Calculated properties

## GaBNAs in P-6m2, -1% biaxial strain in the (0001) plane
HSE06+D3 results
ε_⊥ (normal to the (0001) plane): 0.209 %

## NaLuP2O6 in R3
DFT-PBEsol results
hole conductivity effective mass (directional harmonic mean): 2.554 m_e
polycrystalline shear modulus in the Voigt-Reuss-Hill approximation: 14.98 GPa
VRH-averaged elastic modulus E: 38.34 GPa
c11: 79.26 GPa
c12: 26.41 GPa

## Ca2AuP in Fm-3m
PET-OMat-S (machine-learned potential) results
polycrystalline shear modulus in the Voigt-Reuss-Hill approximation: 26.14 GPa
VRH-averaged elastic modulus E: 67.21 GPa
c11: 118.3 GPa
c12: 19.30 GPa
c44: 16.54 GPa
polycrystalline Poisson's ratio ν (Hill average): 0.286

## InCdF2Cl in P4mm
DFT-HSE06 results
calculated E_gap: 2.7 eV

## KCuCl2 in R-3m
DFT (LDA) results
static dielectric constant ε_0: 3

## BaAs2B2O7 in R32
N12-SX results
calculated E_gap: 5.4 eV

## chalcopyrite MgGeP2
DFT-HSE06 results
unit-cell edge length a: 5.762 angstrom
c: 10.62 angstrom
density: 2.994 g/cc
mean nearest-neighbour distance: 2.383 angstrom
min. Ge–1NN distance: 2.331 angstrom
maximum distance from Ge to its first-shell neighbors: 2.331 angstrom
measured: MgGeP2 (sphalerite, F-43m): density = 2.92 g/cm³ (298 K, X-ray)

## PtO2 in R-3m
r2SCAN+rVV10 results
calculated lowest direct bandgap: 2.187 eV

## ScCuIn in F-43m
SevenNet-l3i5 (machine-learned potential) results
polycrystalline shear modulus in the Voigt-Reuss-Hill approximation: 15.92 GPa
VRH-averaged elastic modulus E: 44.07 GPa
c11: 102.8 GPa
c12: 44.15 GPa
c44: 10.31 GPa
polycrystalline Poisson's ratio ν (Hill average): 0.385

## Sr2Ca4TeS5 in C2
DFT-PBEsol results
static dielectric constant ε_0: 13

## LiScNiSn in F-43m
WC results
remark: without LO-TO splitting
highest phonon wavenumber at q = 0 (without LO–TO splitting): 426 cm^-1

## WRhCu2 in P4/mmm
PET-MAD-S 1.6 (machine-learned potential) results
average volume per atom: 13 Å^3/atom

## RbAgMgCl4 in I4mm
optB88-vdW results
electron band mass: 0.54 m_e

## Nb3WB4 in Cm
HISS results
average volume per atom: 11 Å^3/atom

## Cd3Mg3S2Se4 in P3m1
AM05 results
electron band mass: 0.15 m_e

## Mg3ZnO4 in Cmmm, -1% biaxial strain in the (001) plane
SCAN+rVV10 results
calculated lowest direct bandgap: 4.330 eV